Crystal & Space group & Method & Remark & m$_{e}$* [m_e] \\
\hline
barium bismuth niobium oxide Ba$_{2}$BiNbO$_{6}$ & C2/m & DFT (r2SCAN) & - & 0.53 \\
YTlGeBr6 & P312 & DFT (r2SCAN) & - & 1.01 \\
Al6N5As & P31m & DFT (r2SCAN) & - & 0.28 \\
cesium iron fluoride CsFeF$_{6}$ & R-3m & rSCAN & doubtful & 7.83 \\
lithium thallium bismuth bromide Li$_{2}$TlBiBr$_{6}$ & R-3 & optB88-vdW & doubtful & 0.60 \\
Ba2AlIn3O8 & P3 & DFT (r2SCAN) & - & 0.36 \\
Na$_{2}$FrAsTe$_{4}$ & I-42m & DFT (r2SCAN) & - & 0.61 \\
CdMg3Te4 & Pmm2 & v2-sregTM & - & 0.18 \\
scandium indium gallium oxide Sc$_{2}$InGaO$_{6}$ & P-3m1 & DFT (LDA) & - & 0.29 \\
AuAgY$_{2}$Ca$_{2}$Se$_{2}$Te$_{4}$ & Amm2 & DFT (r2SCAN) & - & 0.85 \\
half-Heusler HfCoBi & F-43m & LDA (VWN) & - & 1.46 \\
barium calcium sulfide Ba$_{4}$CaS$_{5}$ & I4/mmm & LMBJ & - & 0.56 \\
cadmium bismuth oxide Cd$_{4}$Bi$_{6}$O$_{13}$ & Amm2 & DFT (r2SCAN) & doubtful & 0.32 \\
Cu$_{3}$K$_{2}$RbAsP & R3m & DFT-PBEsol & doubtful & 0.36 \\
LuInOSe2 & P4/nmm & MS1 & - & 0.16 \\
Ca$_{2}$RbCsAsSb & P4mm & DFT (LDA) & - & 0.20 \\